Simulation summary

compound  space group  case  theory  calculated band gap E_g [eV]
cubic BeCuIrLi  F-43m, #216  (110) face, 3.9 Å film  DFT-PBEsol  0.00
stranskiite (As2CuO8Zn2)  -  -  PBEsol0  4.56